Calculated properties

| Crystal | Symmetry | System | Functional | Remark | Lattice thermal conductivity at 300 K (perpendicular to c) [W/(m K)] | Lattice thermal conductivity at 300 K (along c) [W/(m K)] |
|---|---|---|---|---|---|---|
| 4H-SiC | P63mc | O on C's site, 4H polytype, hexagonal (h) C site, charge +2, no free-carrier scattering, 1e20 defects/cm³ | r²SCAN + T-matrix and Boltzmann transport | this method missed its lab check on dopants that give free carriers; the defect's scattering is probably a little low | 255 | 213 |